Simulation summary

compound & space group & case & method & remark & ⟨vF⟩ [×10⁵ m/s] \\
\hline
GeNb₃S₆ & P6₃/mcm, hexagonal & r2SCAN structure & DFT (r2SCAN) & - & 3.86 \\
SrRh₆As₄ & P-6m2, hexagonal & r2SCAN structure & LAK & - & 3.68 \\
Al₈Mo₃ & C2/m, monoclinic & r2SCAN structure, axes b < a < c & DFT (PBEsol) & its Fermi surface is small, so slight doping could change this greatly; it has a gap, or nearly one, in some functional, so may be no metal & 2.25 \\
AuCd-type MoIr & - & r2SCAN structure, axes b < a < c & LAK & - & 6.79 \\